First-principles data

## amorphous-phase Ga₂O₃, Ga atom (bonded to 5 O; 3.07 Å from the defect) at an O vacancy with one H 3.0 Å away (charge -1; as H on metal; the missing O was bonded to 3 Ga; the metals nearest to the vacant site are Ga at 1.0 Å, Ga at 1.8 Å, Ga at 2.5 Å, Ga at 3.0 Å and Ga at 3.2 Å)
r²SCAN results
remark: not checked against measurements; a learned potential made the glass; metals trap two of the electrons; includes a lasting rearrangement of the glass; without the cell's charged background, about 0.2 eV higher per unit of positive charge; with the core hole its sign may differ
Ga 1s binding energy shift without final-state effects, relative to the Ga average in the defect-free film: -0.17 eV
initial-state Ga 1s core-level binding energy shift relative to the same atom in the defect-free structure: -0.02 eV

## In-Ga-Zn oxide (amorphous, 3:2:1 metal atomic ratio), Ga atom (bonded to 4 O; 3.48 Å from the defect) at an O vacancy (charge +2; the missing O was bonded to 1 In, 2 Ga and 1 Zn; nearest metals Zn at 2.4 Å, Ga at 2.5 Å, In at 2.8 Å, Ga at 2.9 Å and Ga at 3.5 Å)
r²SCAN results
remark: not checked against measurements; a learned potential made the glass; without the cell's charged background, about 0.2 eV higher per unit of positive charge; with the core hole its sign may differ
Ga 1s binding energy shift without final-state effects, relative to the Ga average in the defect-free film: 0.26 eV
initial-state Ga 1s core-level binding energy shift relative to the same atom in the defect-free structure: 0.13 eV

## amorphous-phase InGaZnO₄, Ga atom (bonded to 4 O; 2.81 Å from the defect) at an O vacancy with one H 4.1 Å away (charge -1; as H on metal; the missing O was bonded to 2 Ga and 1 Zn; the metals nearest to the vacant site are In at 2.0 Å, In at 2.1 Å, In at 2.4 Å, Ga at 2.8 Å and Ga at 3.5 Å)
r²SCAN results
remark: not checked against measurements; a learned potential made the glass; it may ionize in a larger cell; metals trap two of the electrons, and in HSE06 such forms are almost never as stable as charge +1; without the cell's charged background, about 0.2 eV higher per unit of positive charge; with the core hole its sign may differ
Ga 1s binding energy shift without final-state effects, relative to the Ga average in the defect-free film: -0.29 eV
initial-state Ga 1s core-level binding energy shift relative to the same atom in the defect-free structure: -0.46 eV

## amorphous In-Ga oxide (In:Ga = 2:1), Ga atom (bonded to 5 O; 4.00 Å from the defect) at an O vacancy (charge +2; the missing O was bonded to 2 In and 1 Ga; nearest metals In at 2.2 Å, In at 2.2 Å, Ga at 2.9 Å, In at 3.1 Å and Ga at 3.2 Å)
r²SCAN results
remark: not checked against measurements; a learned potential made the glass; without the cell's charged background, about 0.2 eV higher per unit of positive charge; with the core hole its sign may differ
Ga 1s binding energy shift without final-state effects, relative to the Ga average in the defect-free film: -0.01 eV
initial-state Ga 1s core-level binding energy shift relative to the same atom in the defect-free structure: 0.34 eV